{"compound": "GaN (gallium mononitride)", "space_group": "Fm3̄m", "system": "cell parameters taken from ScN", "method": "DFT (PBE)", "remark": "doubtful", "N(E) within ~0.2 eV of EF [states/eV per atom]": 0.130}
{"compound": "BaTiO₃ (barium titanium oxide)", "space_group": "Amm2", "system": "(001) biaxial strain, ε = +1.5%", "method": "DFT (PBE)", "longest center-to-vertex distance in the O coordination polyhedron [Å]": 2.034, "strain component in the direction normal to (001) [%]": -0.677}
{"compound": "BiSbSeTe₂", "system": "freestanding sheet, in-plane uniaxial ε = +1.5%, ⊥ shortest lattice translation", "method": "r2SCAN meta-GGA", "in-plane transverse strain [%]": -0.335}
{"compound": "ordered Ge₀.₇₅Si₀.₂₅O₂", "space_group": "P2", "system": "[001]–[010] shear strain: +4.5%", "method": "HSE06@PBE", "calculated smallest direct gap [eV]": 3.885}
{"compound": "ordered AlP₀.₇₅As₀.₂₅", "space_group": "Cm", "method": "DFT (PBEsol)", "ε(0)": 10.8}
{"compound": "stannite Cu₂CoSiS₄", "system": "at 10 gigapascals", "method": "DFT-LDA", "N(E) within ~0.4 eV of EF [states/eV per atom]": 0.476, "highest spin moment of any atom [Bohr magnetons]": 1.617}
{"compound": "Pd₂BiSb (palladium bismuth antimonide)", "space_group": "P6̄m2", "method": "DFT (PBE)", "cell parameter a [Å]": 4.223, "c [Å]": 5.750, "ρ [g/cc]": 10.16, "nearest-neighbor distance averaged over all atoms [Å]": 2.812}
{"compound": "Ti2Sn", "space_group": "P63/mmc", "system": "-0.5% biaxial strain in the (0001) plane", "method": "DFT (PBE)", "remark": "doubtful", "N(E) within ~0.2 eV of EF [states/eV per atom]": 0.592}